Calculated properties

CuCr2O4 (space group I41/amd) (gap: own, wavelength: 242, period: 125, width: 38, height: 188) was studied in Meep, on r2SCAN+U, where its wire-grid polarisation extinction ratio for 242 nm light equals 20.3 dB and its wire-grid transmittance T at λ = 242 nm equals 25 %.